Within r²SCAN, an O atom (bonded to 4 In; 2.94 Å from the defect) at an O vacancy holding two H (charge 0; as two H on metals; the missing O was bonded to 2 In and 1 Zn; nearest metals In at 2.1 Å, In at 2.1 Å, Zn at 2.2 Å, In at 3.2 Å and Zn at 3.2 Å) in amorphous In-Ga-Zn oxide (In:Ga:Zn = 5:1:3) (remark: not checked against measurements; a learned potential made the glass; with the core hole its sign may differ) is found to have an O 1s binding energy shift in the initial-state approximation, relative to the O mean in the pristine film of 0.46 eV and an O 1s binding energy shift in the initial-state approximation, relative to the same atom without the defect of -0.06 eV. The model's only O atom bonded to four Al in the amorphous Al2O3 in a stack of Al₂O₃/SiO₂ on a (001)-oriented silicon substrate was studied in PBEsol on HSE06 geometries (remark: atoms' shifts narrowly missed their lab check; one small model of the interface; includes this model's interface dipole), where its initial-state O 1s binding-energy shift (relative to the mean line inside the amorphous SiO2 on the channel's upper face) equals -0.09 eV. An O atom (bonded to 1 In and 2 Ga; to 1 In, 2 Ga and 1 Zn without the defect; 3.62 Å from the defect) at an O vacancy holding one H (charge +1; as H on metal; the missing O was bonded to 2 In and 2 Zn; nearest metals Zn at 1.7 Å, In at 2.3 Å, Zn at 2.4 Å, In at 2.8 Å and Zn at 4.3 Å) in low-density non-crystalline InGaZnO₄ (mass density 5.24 g/cm³) was studied in r²SCAN (remark: not checked against measurements; a learned potential made the glass; includes a lasting rearrangement of the glass; without the cell's charged background, about 0.2 eV higher per unit of positive charge; with the core hole its sign may differ), where its O 1s binding energy shift in the initial-state approximation, relative to the O mean in the pristine film equals 0.18 eV and its O 1s binding energy shift in the initial-state approximation, relative to the same atom without the defect equals -0.58 eV. An O atom (bonded to 2 In and 1 Ga; 3.28 Å from the defect) at an O vacancy (charge 0; the missing O was bonded to 3 In; nearest metals In at 1.8 Å, In at 1.8 Å, In at 3.0 Å, In at 3.2 Å and In at 3.5 Å) in amorphous In-Ga-Zn-O (In:Ga:Zn = 10:1:1) was studied in r²SCAN (remark: not checked against measurements; a learned potential made the glass; with the core hole its sign may differ), where its O 1s binding energy shift in the initial-state approximation, relative to the O mean in the pristine film equals -0.30 eV and its O 1s binding energy shift in the initial-state approximation, relative to the same atom without the defect equals -0.02 eV.